Computed values

| Crystal | Symmetry | Method | Shear modulus [GPa] | Young's modulus [GPa] |
|---|---|---|---|---|
| AcNiC2 | P41 | DFT (r2SCAN) | 57 | 148 |
| Na₃AuO₂ | P4₂/mnm | DFT (r2SCAN) | 17 | 46 |
| WCo₇ | P-6m2 | DFT (r2SCAN) | 98 | 257 |
| La₁₂Pd₂₄Zn₈Ga | Pm-3m | DFT (r2SCAN) | 36 | 95 |